DFT (r2SCAN) gives Mg$_2$NiSi in P6$_3$/mmc a bulk elastic modulus of 84 GPa.

DFT (r2SCAN) predicts that AgH$_2$K in I$\bar{4}$2d has a m$_h$ (∥ ab) of 0.91 m₀ and an effective mass of holes in the c direction of 0.35 m₀.